DFT results

* Si, B–vacancy pair (B_Si–V_Si): r2SCAN complex binding energy (B_Si¹⁻ + V_Si²⁺ -> (B_Si–V_Si)¹⁺, energy cost of separating the pair) 0.80 eV, complex binding energy (B_Si¹⁻ + V_Si¹⁺ -> (B_Si–V_Si)⁰, energy cost of separating the pair) 0.59 eV, complex binding energy (B_Si¹⁻ + V_Si⁰ -> (B_Si–V_Si)¹⁻, energy cost of separating the pair) 0.15 eV
* cubic In2O3, Hf substitutional on In adjacent to a vacancy on the In sublattice (Hf_In–V_In): HSE06 complex binding energy (n-type limit, EF = Ec, energy cost of separating the pair) 1.50 eV, complex binding energy (neutral pair from neutral constituents, energy cost of separating the pair) 1.24 eV
* monoclinic HfO2 (P2_1/c), Lu substitutional on Hf adjacent to the Cu interstitial (Lu_Hf–Cu_i): r2SCAN complex binding energy (Lu_Hf¹⁻ + Cu_i³⁺ -> (Lu_Hf–Cu_i)²⁺, energy cost of separating the pair) 0.85 eV, complex binding energy (Lu_Hf¹⁻ + Cu_i²⁺ -> (Lu_Hf–Cu_i)¹⁺, energy cost of separating the pair) 0.60 eV, complex binding energy (Lu_Hf¹⁻ + Cu_i¹⁺ -> (Lu_Hf–Cu_i)⁰, energy cost of separating the pair) 0.34 eV, complex binding energy (Lu_Hf¹⁻ + Cu_i¹⁻ -> (Lu_Hf–Cu_i)²⁻, energy cost of separating the pair) -0.01 eV
* α-quartz GeO2 (P3_121), F substitutional on O adjacent to a vacancy on the Ge sublattice (F_O–V_Ge): PBE0 (remark: F_O–v_Ge(+1) can rearrange into a lower defect; F_O–v_Ge can rearrange into a lower defect; v_Ge can rearrange into a lower defect) complex binding energy (F_O¹⁺ + V_Ge⁰ -> (F_O–V_Ge)¹⁺, energy cost of separating the pair) 2.42 eV
* GaN, Be substitutional on Ga adjacent to a Ge substitutional on Ga (Be_Ga–Ge_Ga): r2SCAN complex binding energy (Be_Ga¹⁻ + Ge_Ga¹⁺ -> (Be_Ga–Ge_Ga)⁰, energy cost of separating the pair) 0.49 eV
* alpha-quartz SiO2 (P3_221), C substitutional on Si adjacent to a Hf substitutional on Si (C_Si–Hf_Si): r2SCAN (remark: C_Si–Hf_Si(-2) can rearrange into a lower defect; C_Si–Hf_Si(-2) has rearranged away from the named sites; the host may rearrange around C_Si–Hf_Si(-2); C_Si–Hf_Si can rearrange into a lower defect; some electrons of C_Si(-2) may be the host's own; the host may rearrange around C_Si(-2)) complex binding energy (C_Si²⁻ + Hf_Si⁰ -> (C_Si–Hf_Si)²⁻, energy cost of separating the pair) 2.31 eV
* β-Ga2O3 (C2/m), Ca on Ga's site next to a vacancy of Ga: r2SCAN (remark: Ca_Ga–v_Ga(0) can rearrange into a lower defect; Ca_Ga–v_Ga can rearrange into a lower defect; v_Ga(+1) can rearrange into a lower defect; the host may rearrange around v_Ga(+1); v_Ga can rearrange into a lower defect) complex binding energy (Ca_Ga¹⁻ + V_Ga¹⁺ -> (Ca_Ga–V_Ga)⁰, energy cost of separating the pair) 1.93 eV
* baddeleyite (ZrO2), Sr substitutional on Zr adjacent to the F interstitial (Sr_Zr–F_i): HSE06 (remark: Sr_Zr–F_i(0) can rearrange into a lower defect; the host may rearrange around Sr_Zr–F_i(0); Sr_Zr–F_i can rearrange into a lower defect; the host may rearrange around Sr_Zr(+2); F_i(+1) can rearrange into a lower defect; F_i can rearrange into a lower defect) complex binding energy (Fermi level at the host's own trapped hole's level, energy cost of separating the pair) 0.97 eV